Calculated properties

HSE06 gives the Cd_Ga-Mg_Ga complex in wurtzite GaN (charge 0, spin 1, about Cs symmetry, nucleus: Ga with 4 N at 1.92 to 1.95 Å, 3.82 Å from the atom with the most spin, mean of 2 alike) a quadrupole coupling eQVzz/h of ⁶⁹Ga of -5.14 MHz, a field-gradient asymmetry η of 0.58, a net spin on the atom (in its Voronoi cell) of 0.000 electrons, a net s spin on the atom (in its PAW sphere) of -0.002 electrons and a net d spin on the atom (in its PAW sphere) of 0.004 electrons. HSE06 gives the In_Ga-Mg_Ga complex in beta-Ga2O3 (charge +1, spin 1, on the Ga site with 6 O at a mean 2.00 Å and the Ga site with 6 O at a mean 2.00 Å, about C1 symmetry, nucleus: Ga with 4 O at 1.81 to 1.92 Å, 1.92 Å from the atom with the most spin) a quadrupole coupling eQVzz/h of ⁶⁹Ga of 32.8 MHz, a field-gradient asymmetry η of 0.24, a net spin on the atom (in its Voronoi cell) of -0.005 electrons, a net s spin on the atom (in its PAW sphere) of -0.005 electrons, a net p spin on the atom (in its PAW sphere) of -0.010 electrons and a net d spin on the atom (in its PAW sphere) of 0.006 electrons. r²SCAN on HSE06 geometries predicts that the v_O-v_O complex in GaInO4Zn (P2/m, monoclinic) (Ga and Zn ordered in rows, charge +1, spin 1/2, on the O site with 3 In and 1 Zn at a mean 2.12 Å and the O site with 3 In and 1 Zn at a mean 2.12 Å, about C2h symmetry, nucleus: Ga with 5 O at 1.88 to 2.15 Å, 3.62 Å from the atom with the most spin, mean of 4 alike) (remark: this charge is never the stable one) has a quadrupole coupling eQVzz/h of ⁶⁹Ga of 7.94 MHz and a net spin on the atom (in its Voronoi cell) of 0.002 electrons. DD-PBE0 on HSE06 geometries gives the Ga_Al-Mg_Al complex in alpha-Al2O3 (R-3c, rhombohedral) (charge 0, spin 1/2, about C1 symmetry, nucleus: Ga with 5 O at 1.84 to 2.08 Å, part of the defect, 2.33 Å from the atom with the most spin) a quadrupole coupling eQVzz/h of ⁶⁹Ga of 26.8 MHz and a net spin on the atom (in its Voronoi cell) of 0.000 electrons.